First-principles data

With GGA-PBEsol, we obtain for LiCu2 (P6/mmm) a ρλ perpendicular to the c-axis of 9.059 10⁻¹⁶ Ω m² and a c-axis resistivity–mean free path product of 6.937 10⁻¹⁶ Ω m².

Calculations on W2SSeTe2 (P3m1) with GW (G₀W₀@PBE) yield a calculated E_g of 0.95 eV.

With DFT-LDA, we obtain for Sr3ZrTi2O9 (P-3m1) (-1.5% uniaxial strain along [0001]) a lattice parameter a of 5.591 angstrom, a lattice parameter c of 6.738 angstrom, a mass per unit volume of 5.407 g/cm³, an average nearest-neighbor distance of 2.096 angstrom, a shortest Sr–neighbor distance in the first coordination shell of 2.739 angstrom and a distance from strontium to the furthest atom in its first coordination sphere of 2.807 angstrom.

Calculations on an atomically thin sheet of VReS4 (+4.5% uniaxial strain along a shortest lattice vector) with HSE yield an electron affinity χ of 4.75 eV.

Calculations on Sr2RhO2S2 (Imm2) (+1.5% uniaxial strain along [001]) with GGA-PBE yield a volume per atom of 18.8 Å3/atom.

With GGA-PBEsol, we obtain for CrTiHfN3 (P3m1) (+2% biaxial strain in the (0001) plane, other dimensions held) a magnetic moment per atom of 0.35 Bohr magnetons per atom.

Calculations on SiPbN2F2 (Cmmm) (at 5 GPa) with CHGNet 0.3.0 (machine-learned potential) yield a volume per atom of 11.9 Å3/atom.

Calculations on Ba2TiVS6 (P-3m1) with GGA-PBE (remark: doubtful) yield a DOS near E_F (about ±0.2 eV) of 0.342 states/eV per atom.

Calculations on CoAuIn2 (Cmmm) (+3% biaxial strain in the (100) plane) with r2SCAN+rVV10 yield a magnetic moment per atom of 0.40 Bohr magnetons per atom.

With r²SCAN, we obtain for PbMg5S3Se3 (Cm) a volume per atom of 26.1 Å3/atom.

With GGA-PBEsol, we obtain for Ti3Pt3Ge2Si (P3m1) (+1% biaxial strain in the (0001) plane) a calculated minimum direct energy gap of 1.336 eV.

Calculations on Sn2ZrTiO6 (P4mm) with HSEsol (remark: doubtful: the step to a band edge, which was taken from another method's bands, may not hold here) yield a calculated E_g of 2.76 eV.